Calculated properties

[HSE] wurtzite ZnO alloyed with Na and Ga at 4.17% and 4.17% of the cation sites, respectively, σ = 0, monodomain, single SQS configuration, Zn44Na2Ga2O48 (remark: not checked against measurements): piezoelectric tensor element e33 = 1.14 C m⁻², piezoelectric tensor element e31 = -0.54 C m⁻², piezoelectric tensor element e15 = -0.42 C m⁻², effective thin-film piezoelectric coefficient e31,f = -1.09 C m⁻²